{"formula": "KNaTa2O6", "sg": "R3", "xc": "DFT-r2SCAN", "electronic permittivity by r2SCAN": 4.77}
{"formula": "NaGeB3", "sg": "R-3m", "xc": "DFT-r2SCAN", "electronic permittivity by r2SCAN": 7.13}